| Formula | System | Method | Remark | Result |
|---|---|---|---|---|
| the reaction Ti(N(CH3)2)(Cp)* → Ti(N(CH3)2)* + (Cp)* on N/Ti-terminated TiN(100) | - | optB88-vdW//rev-vdW-DF2 | this method puts whole depositions too far uphill | reaction energy with each species adsorbed separately 2.03 eV |
| the reaction SiI2* → SiI* + I* on Si-terminated IrSi(011) (axes b < a < c) | - | optB88-vdW//rev-vdW-DF2 | not checked against measurements; an adsorbate has partly split | reaction energy with each species adsorbed separately -0.02 eV |
| decomposition of adsorbed TaNBr4 to adsorbed TaNBr3 and adsorbed Br on the nitrogen-terminated (10-11) face of ε-TaN | - | RPBE//rev-vdW-DF2 | this method puts whole depositions too far uphill | reaction energy with each species adsorbed separately -1.46 eV |
| formation of Al(CH3CH(CH2)CH3)3Br* and TiBr3* from Al(CH3CH(CH2)CH3)3* and TiBr4* on the Al termination of γ-TiAl(110) | - | optB88-vdW//rev-vdW-DF2 | this method puts whole depositions too far uphill | reaction energy with each species adsorbed separately 0.01 eV |
| the reaction C2H4* → CH2CH* + H* on Ni-terminated δ-Ni2Si(100) (axes b < a < c) | - | RPBE//rev-vdW-DF2 | not checked against measurements | reaction energy with each species adsorbed separately 0.63 eV |
| the reaction SiCl2I* → SiClI* + Cl* on Si-terminated HfSi(210) (axes b < c < a) | - | optB88-vdW//rev-vdW-DF2 | not checked against measurements | reaction energy with each species adsorbed separately -0.39 eV |
| clean (0001) surface of ruthenium | reaction Ru(chd)(CO)3 → Ru(chd)(CO)2* + CO* (Ru(chd)(CO)3 = tricarbonyl(1,3-cyclohexadiene)ruthenium) at a full inhibitor layer of pyridine (bound by pyridine → pyridine*; 2.5 per nm²), less one molecule per cell,, lateral cell area: 1.57 nm² | rev-vdW-DF2//r2SCAN+rVV10 | not checked against measurements; other bonds change too | final-state energy with products adsorbed, relative to reactants at infinite separation -3.92 eV |
| a-HfO2 (6.7 OH/nm²) | reaction O-[C5H13O2Si]* + Hf(NEtMe)4 → O-Hf(NEtMe)3* + [C5H13O2Si]NEtMe* (Hf(NEtMe)4 = tetrakis(ethylmethylamido)hafnium) at a full inhibitor layer of trimethoxy(propyl)silane (bound by Si(nPr)(OMe)3 + H* → SiC5H13O2* + CH4O; 2.5 per nm²), less one molecule per cell,, lateral cell area: 1.19 nm² | HSE06-D3(BJ)//r2SCAN+rVV10 | not checked against measurements; one patch of a glass that a learned potential made; other bonds change too | final-state energy with products adsorbed, relative to reactants at infinite separation -0.29 eV |
| fluorinated ZnO(10-10) in the wurtzite structure, 11.9×10¹⁴ F/cm² | ligand transfer F* + Zn(CH3)2 → CH3* + ZnF(CH3), which hands CH3 to a top Zn atom (originally bonded to 4 F and 1 O), lateral cell area of 1.34 nm² | ωB97M-V//r2SCAN+rVV10 | not checked against measurements; the surface is metastable, as it has a lower form | energy of the separated products relative to the separated reactants, in the most stable surface configuration found 0.34 eV |
| SiI3N(CH3)2(ads) → N(CH3)2(ads) + SiI3(ads) on Si-terminated t-WSi2(112) | - | rev-vdW-DF2 | not checked against measurements | reaction energy with each species adsorbed separately -1.17 eV |
| Si(100)-(2×1) slab fully Cl-capped at the dimers, one Cl per dimer atom | etch step (*Si)2GeCl2 → the surface without it + GeCl2(g) (GeCl2 leaving; once the site has reacted with 1 Cl2; Ge in place of the reacting Si atom), lateral cell area of 1.18 nm² | HSE06-D3(BJ)//r2SCAN+rVV10 | not checked against measurements; includes the strain of a crowded layer | ΔE_rxn (to adsorbed products) 0.44 eV |
| reaction TiBr* + H* → Ti* + HBr* on Si-terminated TiSi(210) (axes b < c < a) | - | r2SCAN+rVV10//rev-vdW-DF2 | this method puts whole depositions too far uphill | reaction energy with each species adsorbed separately 2.46 eV |